First-principles data

r2SCAN meta-GGA gives Tm(SO4)(OH) [P21/c] an average electron effective mass of 0.99 m_e.

r2SCAN meta-GGA gives PbScO(AsO4) [C2/c] an average electron effective mass of 1.20 m_e.

r2SCAN meta-GGA gives Bi2ScO4Cl [P4/mmm] an average electron effective mass of 0.29 m_e.

r2SCAN+U gives Bi2MnCrO6 [P1] an average electron effective mass of 1.00 m_e.

r2SCAN+rVV10 predicts that C13H14N2O5S [P-1] has an average electron effective mass of 17.00 m_e.

r2SCAN+U predicts that YMnO3 (YMO) [P2_1/m] has an average electron effective mass of 1.10 m_e.

r2SCAN+U gives Li6VCl8 Suzuki phase an average electron effective mass of 2.60 m_e.

r2SCAN meta-GGA gives CaTi2TeO8 [C2/m] an average electron effective mass of 1.40 m_e.

r2SCAN+rVV10 gives AgZnCl3 [C2/c] an average electron effective mass of 0.35 m_e.

r2SCAN+rVV10 predicts that Bi2Se3 (bismuth(III) selenide) [C2/m] has an average electron effective mass of 0.26 m_e. Experimentally, Bi2Se3 (R-3m) has an electron mass of 0.155 m_e.

r2SCAN+rVV10 gives BaPdP [P2_1/c] an average electron effective mass of 0.95 m_e.

r2SCAN+U+rVV10 gives Cs2CaVCl6 [Fm-3m] an average electron effective mass of 2.20 m_e.

r2SCAN meta-GGA gives tetragonal silicon disulfide an average electron effective mass of 0.53 m_e.

r2SCAN+rVV10 predicts that ZnMoO4 (zinc molybdate) [C2/c] has an average electron effective mass of 3.30 m_e.

r2SCAN+rVV10 predicts that Na3La2YSe6 [C2/m] has an average electron effective mass of 0.59 m_e.

r2SCAN meta-GGA predicts that K4ZnSi2O7 [P-1] has an average electron effective mass of 0.55 m_e.